Simulation summary

optB88-vdW//rev-vdW-DF2 run on reaction Mo(N(CH3)2)N* → MoN* + N(CH3)2* on Mo/N-terminated β-Mo2N(001) (remark: the same calculation in rev-vdW-DF2 missed its lab check) finished: energy barrier for the surface reaction from the adsorbed initial state = 1.19 eV